Calculated properties

Compound	Functional	S(products) − S(reactants) at 298 K and 1 bar [J/(mol K)]	ΔZPE of reaction [kJ/mol]
gas-phase formation of TaHCl₄ and AlH₂Cl from TaCl₅ and AlH₃ via ligand exchange	ωB97X-D3(BJ)	28.4	6.3
the gas-phase ligand exchange NiCl2 + AlH3 → NiHCl + AlH2Cl	ωB97X-D3(BJ)	29.7	-0.6
the gas-phase oxidative addition MoCp2 + SiH4 → MoH(SiH3)Cp2	ωB97X-D3(BJ)	-175.2	17.1
gas-phase oxidative addition Ir(EtCp) + CH4 → IrH(EtCp)(CH3)	ωB97X-D3(BJ)	-157.3	2.0